We ran r2SCAN+D3(BJ) on MoSSe (#8) and found that its distance from selenium to the closest atom in its first coordination shell is 2.526 Å and its largest Se–ligand distance in the first coordination shell is 2.531 Å.
When Zn2SnTe2Se2 (#3) is calculated with r²SCAN, the distance from selenium to the closest atom in its first coordination shell is 2.480 Å and the largest Se–ligand distance in the first coordination shell is 2.589 Å.
We ran r²SCAN on Li2Ga2S3Se (#5) and found that its distance from selenium to the closest atom in its first coordination shell is 2.397 Å and its largest Se–ligand distance in the first coordination shell is 2.534 Å.
We ran r²SCAN on Zn2HgSe2Te (#8) and found that its distance from selenium to the closest atom in its first coordination shell is 2.458 Å and its largest Se–ligand distance in the first coordination shell is 2.626 Å.